Calculated properties

At the r2SCAN+U level, brownmillerite dicalcium ferrite shows a distance to the next valence band of its spin of 0.00 eV.
At the r2SCAN+U level, O₂₄P₆V₄Zn (space group P-1) shows a distance to the next valence band of its spin of 0.02 eV.
According to r2SCAN+U, Cs4UGe8O20 (space group P21/c) has a distance to the next valence band of its spin of 0.00 eV and a distance to the valence top of the other spin of 2.38 eV.
According to r2SCAN+rVV10, AuBr₄Pu (space group C2/c) has a distance to the next valence band of its spin of 0.00 eV.
According to r2SCAN+rVV10, Ce₂NpS₆Tl₃ (space group C2/m) has a distance to the next valence band of its spin of 0.00 eV and a distance to the valence top of the other spin of 1.23 eV.
At the r2SCAN+rVV10 level, Ca₂CuI₂O₂ (space group I4/mmm) shows a distance to the next valence band of its spin of 0.24 eV.
At the r2SCAN+rVV10 level, Cl₅KTc (space group P-1) shows a distance to the next valence band of its spin of 0.19 eV.
At the r2SCAN+U+rVV10 level, Al₂Br₂I₆Mn (space group C2/m) shows a distance to the next valence band of its spin of 0.19 eV.
According to r2SCAN+U+rVV10, AgCl₅Mn (space group Cc) has a distance to the next valence band of its spin of 0.15 eV.
At the r2SCAN+rVV10 level, Na4Sc3UTe8 (space group R-3m) shows a distance to the next valence band of its spin of 0.00 eV.
According to r2SCAN+rVV10, C₁₈H₂₂CuN₄O₆ (space group P-1) has a distance to the next valence band of its spin of 0.72 eV and a distance to the valence top of the other spin of 0.63 eV.
According to r2SCAN+U+rVV10, BrCl₂MnTl (space group P4/mmm) has a distance to the next valence band of its spin of 0.00 eV.
According to r2SCAN+U, CaNbO₆U (space group P-31c) has a distance to the next valence band of its spin of 0.00 eV and a distance to the valence top of the other spin of 1.26 eV.
According to r2SCAN+U, Zn5Co19O32 (space group R3m) has a distance to the next valence band of its spin of 0.00 eV.
At the r2SCAN+U level, La₃MoO₇ (space group P2₁2₁2₁) shows a distance to the next valence band of its spin of 0.00 eV.
At the r2SCAN+U level, MgMn₂O₆W (space group P2₁/c) shows a distance to the next valence band of its spin of 0.03 eV.